Compound & Space group & Case & Method & VBM depth below vacuum [eV] \\
\hline
Zn3SeTe2 & Imm2 & (100) surface, 8.4 Å film & HSE06@PBE & 5.88 \\